DFT results

BaCu₂Ga [R3̄m, rhombohedral] by GGA-PBEsol -> ρ_ph(300 K) along the most conductive axis 17.06 micro-ohm cm, ratio of the resistivity along the least conductive direction to that along the most conductive 6.09, Ziman resistivity ρ_e-ph at T = 77 K 5.11 micro-ohm cm, phonon-limited (1/ρ)(dρ/dT) at T = 300 K 0.34 % per K, Drude transport lifetime τ_tr at T = 300 K 8.0 fs, plasma frequency (PBEsol) 5.10 eV
BaAuIn₃ [I4mm, tetragonal] by r²SCAN -> ρ_ph(300 K) along the most conductive axis 15.73 micro-ohm cm, ratio of the resistivity along the least conductive direction to that along the most conductive 1.44, Ziman resistivity ρ_e-ph at T = 77 K (r²SCAN) 3.81 micro-ohm cm, phonon-limited (1/ρ)(dρ/dT) at T = 300 K from r2SCAN 0.342 % per K, Drude relaxation time at 300 K (r2SCAN) 10.2 fs, plasma energy ħω_p (r2SCAN) 5.25 eV
Li₂PdIn [F4̄3m, cubic] by GGA-PBEsol -> ρ_ph(300 K) along the most conductive axis 8.23 micro-ohm cm, ratio of the resistivity along the least conductive direction to that along the most conductive 1.00, Ziman resistivity ρ_e-ph at T = 77 K 1.46 micro-ohm cm, phonon-limited (1/ρ)(dρ/dT) at T = 300 K 0.366 % per K, Drude transport lifetime τ_tr at T = 300 K 11.4 fs, plasma frequency (PBEsol) 7.22 eV
TiVMoB₂ [Pmc2₁, orthorhombic] by r²SCAN -> ρ_ph(300 K) along the most conductive axis 6.53 micro-ohm cm, ratio of the resistivity along the least conductive direction to that along the most conductive 2.43, Ziman resistivity ρ_e-ph at T = 77 K (r²SCAN) 0.51 micro-ohm cm, phonon-limited (1/ρ)(dρ/dT) at T = 300 K from r2SCAN 0.458 % per K, Drude relaxation time at 300 K (r2SCAN) 31.1 fs, plasma energy ħω_p (r2SCAN) 3.86 eV
CaLaMg₂ [Fm3̄m, cubic] by GGA-PBEsol -> ρ_ph(300 K) along the most conductive axis 39.16 micro-ohm cm, ratio of the resistivity along the least conductive direction to that along the most conductive 1.00, Ziman resistivity ρ_e-ph at T = 77 K 7.17 micro-ohm cm, phonon-limited (1/ρ)(dρ/dT) at T = 300 K 0.35 % per K, Drude transport lifetime τ_tr at T = 300 K 9.7 fs, plasma frequency (PBEsol) 3.58 eV
HfTaC₂ [P4/mmm, tetragonal] by GGA-PBEsol -> ρ_ph(300 K) along the most conductive axis 12.46 micro-ohm cm, ratio of the resistivity along the least conductive direction to that along the most conductive 1.29, electrical resistivity of a square nanowire 8 nm wide at 300 K 17.6 micro-ohm cm
BaLaOs₂N₄ [P4/mmm, tetragonal] by GGA-PBEsol -> ρ_ph(300 K) along the most conductive axis 6.65 micro-ohm cm, ratio of the resistivity along the least conductive direction to that along the most conductive 5.62, Ziman resistivity ρ_e-ph at T = 77 K 1.13 micro-ohm cm, phonon-limited (1/ρ)(dρ/dT) at T = 300 K 0.435 % per K, Drude transport lifetime τ_tr at T = 300 K 15.3 fs, plasma frequency (PBEsol) 5.90 eV
LaZn₂Ga₂ [I4/mmm, tetragonal] by GGA-PBEsol -> ρ_ph(300 K) along the most conductive axis 12.94 micro-ohm cm, ratio of the resistivity along the least conductive direction to that along the most conductive 1.18, Ziman resistivity ρ_e-ph at T = 77 K 2.52 micro-ohm cm, Drude transport lifetime τ_tr at T = 300 K 13.9 fs, plasma frequency (PBEsol) 5.08 eV, electrical resistivity of a square nanowire 8 nm wide at 300 K 31.6 micro-ohm cm